Simulation summary

We ran r²SCAN+D4 on the (010) surface of Li3Al2GaO6 (space group C2/m) (8.5 Å film) and found that its electron affinity is 2.2 eV.
When a 2D sheet of Ga2TeSe (space group R3m) (3-layer) is calculated with PBE0@PBE (remark: doubtful), the electron affinity is 3.3 eV.
We ran HSE03 on the (010) surface of In3PSb2 (space group Imm2) (film 13.4 angstroms in thickness) and found that its electron affinity is 3.9 eV.
When a (110)-oriented slab of boron phosphide (about 10 Å thick, with arsenic in place of the outermost phosphorus) is calculated with vdW-DF-cx, the electron affinity is 4.7 eV.